* F interstitial in amorphous In2O3, site where it relaxes to a fluoride ion in the -1 charge state, d(F–In) = 2.21, 2.22, 2.44 Å, E_F = E_C, μ_F = ½E(F2): HSE06 (relaxed in HSE06) (remark: a learned potential made the glass; not checked against measurements; one site in one model) formation energy (charge -1) -2.90 eV
* the gas-phase silylation Ni(dmap)2 + SiH2Cl2 → Ni(SiHCl2)(dmap) + Hdmap, Hdmap: 1-dimethylamino-2-propanol, dmap: 1-dimethylamino-2-propoxide: transition-state theory with Eckart tunneling on r2SCAN-D4//ωB97X-D3(BJ) (ωB97X-V for some structures) (remark: not checked against measurements; needs a change of spin, so may be far slower; another path, which needs no crossing of spins, may set the rate) log10 of the rate constant in cm³ molecule⁻¹ s⁻¹ (100 °C, triplet path, high-pressure limit) -25.2, log10 of the rate constant in cm³ molecule⁻¹ s⁻¹ (200 °C, triplet path, high-pressure limit) -23.0, log10 of the rate constant in cm³ molecule⁻¹ s⁻¹ (300 °C, triplet path, high-pressure limit) -21.5, log10 of the rate constant in cm³ molecule⁻¹ s⁻¹ (400 °C, triplet path, high-pressure limit) -20.5
* adsorbed SiH3Cl on the Si-terminated (111) surface of C54-phase TiSi2 at a CH3CH(CH3)O precoverage of 4.4 nm⁻², A = 1.36 nm²: RPBE//rev-vdW-DF2 (remark: the same calculation in rev-vdW-DF2 missed its lab check on clean surfaces; the surface itself rearranges; the layer rearranges into a lower form than its reference; an adsorbed state may be short-lived; the search may have missed a lower arrangement of the layer) adsorption energy (negative if bound) 0.09 eV
* amorphous InGaO_x (In/Ga = 2/1), O atom (bonded to 2 In and 1 Ga; 2.68 Å from the defect) at an O vacancy holding two H (charge 0; as two H on metals; the missing O was bonded to 4 In; nearest metals In at 2.2 Å, In at 2.2 Å, In at 2.3 Å, In at 2.4 Å and Ga at 3.7 Å): DFT-r2SCAN (remark: not checked against measurements; a learned potential made the glass; with the core hole its sign may differ) initial-state O 1s binding-energy shift (relative to its element's mean in the defect-free film) -0.19 eV, initial-state O 1s binding-energy shift (relative to the same atom without the defect) 0.12 eV